Computed values

Calculations on a neutral H interstitial in Pd4Ge [Cmmm] (30-atom cell) with r2SCAN+SOC yield a density of states within about 0.4 eV of the Fermi level of 0.415 states/eV per atom.
With WC, we obtain for the C(i)^× defect in tetragonal Pd9Nb2Sb [P4/mmm, tetragonal] (simulation box of 24 atoms) a density of states within about 0.4 eV of the Fermi level of 0.658 states/eV per atom.
Calculations on hexagonal MnHf6As2 [P-62m, hexagonal] with DFT-LDA yield a density of states within about 0.4 eV of the Fermi level of 0.832 states/eV per atom, a spin polarisation near the Fermi level of -0.35 % and a largest spin moment on one atom of 0.376 μB.
Calculations on a neutral Ti vacancy (site 2 of 4) in Ti9NbZn2 [P4/mmm] (24-atom cell) with r²SCAN (remark: doubtful: the average over energy may be far from the value at the Fermi level itself, and can even change the other way) yield a density of states within about 0.4 eV of the Fermi level of 1.316 states/eV per atom.
With HSE, we obtain for orthorhombic Pt5RhTa6 [Immm, orthorhombic] a density of states within about 0.4 eV of the Fermi level of 0.435 states/eV per atom.
Calculations on a neutral Ti-on-Zr antisite in TiZrCN [R3m] (28-atom cell) with GGA-PBEsol yield a density of states within about 0.4 eV of the Fermi level of 0.303 states/eV per atom.
With HSE, we obtain for orthorhombic CuSr2PAs [Cmc2_1, orthorhombic] a density of states within about 0.4 eV of the Fermi level of 0.327 states/eV per atom.
Calculations on Fe substituting for Pt in PtNiAl2 [I-4m2] (1 in 9) with r2SCAN+rVV10 yield a density of states within about 0.4 eV of the Fermi level of 0.287 states/eV per atom, a spin polarisation near the Fermi level of -15.65 %, a net spin moment of the cell of 2.488 μB and a largest spin moment on one atom of 2.432 μB.
Calculations on a neutral Sc vacancy (site 2 of 2) in LaYSc6 [P-6m2] (24-atom cell) with GGA-PBEsol yield a density of states within about 0.4 eV of the Fermi level of 1.654 states/eV per atom.
Calculations on a neutral Al-on-Mn antisite in TaVMn2Ir2Al2 [P-4m2] (32-atom cell) with GGA-PBEsol yield a density of states within about 0.4 eV of the Fermi level of 0.617 states/eV per atom.
With HSE, we obtain for the Co(Pd) defect in hexagonal Au3Pd [P6_3/mmc, hexagonal] (1 of 6 replaced) a density of states within about 0.4 eV of the Fermi level of 0.251 states/eV per atom, a spin polarisation near the Fermi level of -0.56 %, a net spin moment of the cell of 2.099 μB and a largest spin moment on one atom of 2.085 μB.
Calculations on V substituting for Ta in Ta2MoMn [P4/mmm] (1 in 16) with HSE yield a density of states within about 0.4 eV of the Fermi level of 0.538 states/eV per atom.
With TM, we obtain for cubic NiBa2SbO6 [Fm-3m, cubic] a density of states within about 0.4 eV of the Fermi level of 0.206 states/eV per atom.
Calculations on Sb substituting for Si in SrAl3Si [I4mm] (1 in 5) with DFT-LDA yield a density of states within about 0.4 eV of the Fermi level of 0.433 states/eV per atom.
Calculations on the Ge(Si) defect (site 1 of 2) in monoclinic TaSiC2 [Cm, monoclinic] (1 of 12 replaced) with OFR2 yield a density of states within about 0.4 eV of the Fermi level of 0.319 states/eV per atom.
With OFR2, we obtain for F substituting for O (next to 1 Ir and 5 Li) in Li4IrO5 [I4/m] (20% F) (remark: doubtful: the average over energy may be far from the value at the Fermi level itself, and can even change the other way) a density of states within about 0.4 eV of the Fermi level of 0.472 states/eV per atom.
Calculations on orthorhombic GaSrSb [Pnma, orthorhombic] with AM05 yield a density of states within about 0.4 eV of the Fermi level of 0.175 states/eV per atom.
Calculations on the Sn(In) defect in cubic InMg7 [Fm-3m, cubic] (1 of 8 replaced) with BEEF-vdW yield a density of states within about 0.4 eV of the Fermi level of 0.425 states/eV per atom.
With GGA-PBEsol, we obtain for tetragonal CuRu2O6 [P4_2/mnm, tetragonal] a density of states within about 0.4 eV of the Fermi level of 0.592 states/eV per atom, a shear modulus (Hill average) of 78.35 GPa, a Young's modulus (Hill average) of 210.7 GPa, an elastic constant C11 of 254.5 GPa, an elastic constant C12 of 207.6 GPa and an elastic constant C13 of 181.9 GPa.
Calculations on hexagonal GaHf3N2 [P6_3/mmc, hexagonal] with HSE yield a density of states within about 0.4 eV of the Fermi level of 0.286 states/eV per atom.
Calculations on the Si(Ti) defect (site 1 of 2) in gamma-Ti3O5 (1 of 12 replaced) with GFN1-xTB (tight binding) yield a density of states within about 0.4 eV of the Fermi level of 1.290 states/eV per atom.
Calculations on tetragonal ZnNiYSi2 [I-4m2, tetragonal] with DFT-LDA yield a density of states within about 0.4 eV of the Fermi level of 0.252 states/eV per atom.
With r2SCAN+SOC, we obtain for monoclinic Au2Pd8Te [C2/m, monoclinic] a density of states within about 0.4 eV of the Fermi level of 0.790 states/eV per atom.
Calculations on a neutral Sc-on-Pd antisite in ScTiPd2 [P4/mmm] (32-atom cell) with vdW-DF3-opt2 yield a density of states within about 0.4 eV of the Fermi level of 1.178 states/eV per atom.